Computed values

At the Ziman's formula (on r²SCAN's electron-phonon coupling, with PBEsol's spin-orbit correction) level, Hf2CBi in P63/mmc (spin-orbit: if heavy) shows a temperature coefficient of the phonon-limited resistivity at 300 K (r2SCAN, with any spin-orbit correction) of 0.363 % per K.

At the DFT-r2SCAN level, the Ni2Y2Se (01-15) surface in R-3m shows a specific surface energy of 1.03 J m⁻².

According to r²SCAN+U, Ba2V3O9 in P21 has an exothermicity of the reaction with ice of 0.39 eV per molecule.

According to DFT-r2SCAN, SnTiO4 in Cmm2 has a B0 of 192 GPa.